DFT results

GaAlTe2, ultrathin sheet by PBE+D3(BJ) (remark: doubtful) => electron affinity 3.54 eV
Sn3PbO4, sheet, +0.8% uniaxial strain in its plane, at right angles to a shortest lattice vector by HSE06@PBE (remark: doubtful) => electron affinity 2.45 eV
AgInI2, ultrathin sheet, uniaxial Δa/a0 = +0.8%, with a the shortest lattice vector by LAK => electron affinity 3.19 eV
indium(II) sulfide (InS), ultrathin sheet by HSE06 => electron affinity 4.00 eV
GeSb2Se4, sheet by r2SCAN+rVV10 (remark: doubtful) => electron affinity 4.72 eV
Sc2SeTe2, ultrathin sheet, in-plane uniaxial ε = +2.4%, ⊥ shortest lattice translation, other dimensions kept constant by PBEsol => electron affinity 4.75 eV
SnSb2Te4, ultrathin sheet, in-plane strain: +1.5%, biaxial by HSE06@PBE => electron affinity 4.27 eV
plumbous oxide (PbO), ultrathin sheet by PBEsol => electron affinity 2.21 eV
HfNBr, sheet by HSE06 => electron affinity 3.70 eV
Ge2SSe, ultrathin sheet, in-plane strain: -1%, biaxial by PBE+SOC => electron affinity 3.36 eV
GeSb2SeTe3, ultrathin sheet by HSE06 (remark: doubtful) => electron affinity 4.66 eV
Li3Ga2FeS6, ultrathin sheet by PBE (remark: not the ground state) => electron affinity 6.01 eV
HfSSe, ultrathin sheet by PBE => electron affinity 4.94 eV
platinum(IV) selenide (PtSe2), ultrathin sheet by PBEsol => electron affinity 4.35 eV
HfTiS2Se2, sheet, +1.5% uniaxial strain along a shortest lattice vector, other dimensions held by r²SCAN => electron affinity 5.45 eV
Cd2SnBr6, ultrathin sheet, at the lattice parameters of Mg2SnBr6 by PBE+D3(BJ) => electron affinity 3.85 eV